formula & space group & functional & remark & mixing enthalpy with respect to R3m In$_3$GaTeSe$_3$ and R3m Al$_3$GaTeSe$_3$ [meV atom⁻¹] \\
\hline
Al2InGaTeSe3 & Pm, #6 & LDA & doubtful: it includes the strain energy of another functional's geometry & -10.65 \\